Calculated properties

SiCl2F* ⟶ SiCl2* + F* at the Si-terminated (011) facet of PtSi (lattice constants b < a < c) | harmonic transition-state theory on rev-vdW-DF2 (remark: this method missed its lab check on barriers) | log10 of the forward rate constant in s⁻¹ (200 °C) 6.1 | log10 of the forward rate constant in s⁻¹ (300 °C) 7.3 | log10 of the forward rate constant in s⁻¹ (400 °C) 8.1 | log10 of the backward rate constant in s⁻¹ (300 °C, per site at unit coverages) 5.0
CN on Pt(111), surface cell area 1.29 nm² | RPBE//rev-vdW-DF2 | mean formation energy per adsorbate (10.9 per nm², against CH4(g), NH3(g) and H2(g)) 3.85 eV | mean formation energy per adsorbate (14.8 per nm², against CH4(g), NH3(g) and H2(g)) 4.36 eV
corundum (Al2O3), Zr_Al center, charge +1, atom: Al with 6 O at 1.81 to 2.01 Å, 2.9 Å from the defect | HSE06 ΔSCF on r2SCAN geometries (remark: such values missed their lab check, which had only other elements) | core-level Al 2p binding-energy shift (relative to the perfect crystal) 0.49 eV
tetragonal (P42/nmc) phase of HfO2 doped with Mg on 3.12% of cation sites, with 1.56% of the O sites vacant for charge compensation, no applied stress, one SQS realization with cell contents Hf31MgO63 | HSE06 on r2SCAN+rVV10 geometries (remark: not checked against measurements) | calculated band gap (counting any defect levels) 6.03 eV
diamond cubic Si, Ir_i center, N↑ − N↓ equivalent to 1 μB at q = 0 and 0 μB at q = -1 | HSE06 (remark: such values missed their lab check) | emission width at 0 K (electron capture at charge 0) 0.10 eV | emission width at 0 K (hole capture at charge -1) 0.09 eV
amorphous InGaZnO4 with a low mass density of 4.75 g cm⁻³, Zn atom (neighbours O at 1.85, 1.89 and 1.90 Å; nearest metal Ga at 2.88 Å; 2.46 Å from the defect) at an O vacancy (charge +2; the missing O was bonded to 1 In, 1 Ga and 1 Zn; nearest metals In at 2.4 Å, Zn at 2.5 Å, Ga at 3.0 Å, Ga at 3.4 Å and Zn at 3.8 Å) | r2SCAN ΔSCF (remark: not checked against measurements; a learned potential made the glass; includes a lasting rearrangement of the glass; without the cell's charged background, about 0.2 eV higher per unit of positive charge) | core-level Zn 2p binding-energy shift (relative to its element's mean in the defect-free film) -0.05 eV
gas-phase reaction SbH2(OEt) → SbH2 + OEt | PBE0-D3(BJ) | Sb-O distance to the leaving ligand in the reactant 1.959 Å | total Wiberg-Mayer bond order to the leaving ligand 0.78 | relaxed force constant of the bond that breaks 317 N/m | Bader charge on the leaving ligand in the reactant -0.62 e | electronic dissociation energy to unrelaxed fragments 280 kJ/mol
CH4 adsorbate on the aluminum-terminated (001) face of θ-CuAl2 | rev-vdW-DF2 | zero-point energy change on adsorption 0.02 eV | net Bader charge on the adsorbate -0.03 e | work function change on adsorption (one adsorbate per 1.46 nm²) -0.03 eV | highest harmonic wavenumber of the adsorbate 3055 cm-1
WSi2, step along [1-10] on the (110) surface, C11b structure, unreconstructed, one layer high, from the vicinal (1 1 -1) surface with terraces 7.8 Å wide, second lowest-energy edge termination in PBEsol at midway chemical potentials, whose least coordinated atom is Si with 5 neighbours, stoichiometric | LDA on rescaled PBEsol geometries (remark: the same calculation in r2SCAN+rVV10 missed its lab check; the unreconstructed terrace may be unstable against steps) | step formation energy per period 609 meV | step formation energy per length 134.9 meV/Å
β-Si3N4(0001) with 6.0 NH2 and 6.0 NH per nm², gain peak (mostly the bend of NH bonded to two Si) in the infrared difference spectrum (after less before, reacting groups only, field normal to the surface, 20 cm-1 line width) of the step N-H* + SiH3(NiPr2) → N-SiH3* + HNiPr2, 1.5 nm² cell | r2SCAN+rVV10 (remark: not checked against measurements; the product may have lower forms) | infrared intensity gained (per cell, as that of one line of the same height) 87 km/mol
the reaction O2* → 2 O* on Ru(0001) precovered with 2.0 tmm per nm², 1.02 nm² cell, tmm: trimethylenemethane | harmonic transition-state theory on r2SCAN+rVV10//rev-vdW-DF2 (remark: the same calculation in rev-vdW-DF2 missed its lab check on clean surfaces' barriers; an adsorbed state may be short-lived; it may split as it lands; no saddle, as the path falls straight to the products) | log10 of the forward rate constant in s⁻¹ (200 °C) 13.0 | log10 of the forward rate constant in s⁻¹ (300 °C) 13.1 | log10 of the forward rate constant in s⁻¹ (400 °C) 13.0
Hf2GaSb3 (#115), r²SCAN geometry | HSE06 | mean Fermi velocity 8.15 ×10⁵ m/s
Lu4Ru7Ge6 (#229) | r2SCAN | lattice constant a 8.239 Å [experimental value: a = 8.256 Å (U4Re7Si6 type)]
In-Ga-Zn oxide (amorphous, 4:2:3 metal atomic ratio), In atom (bonded to 6 O at 2.06 to 2.44 Å), melt-quench model no. 5, without defects | LAK on r2SCAN geometries (remark: such values missed their lab check, which had only other elements; a learned potential made the glass; the sign means little, as η is near 1) | quadrupole coupling C_Q of ¹¹⁵In -312 MHz
gas-phase reaction SnMe(NMe2)3 + NH3 → SnMe(NH2)(NMe2)2 + HNMe2 | ωB97M(2)//PBE0-D3(BJ) (remark: not checked against measurements) | reaction enthalpy at 298 K 2.2 kJ/mol
gas-phase reaction Zr(MeCp)2Me(OMe) + NH3 → Zr(MeCp)Me(NH2)(OMe) + MeCpH | PBE0-D3(BJ) (remark: not checked against measurements) | reaction enthalpy at 298 K 87.1 kJ/mol | reaction entropy at 298 K and 1 bar 63 J/(mol K)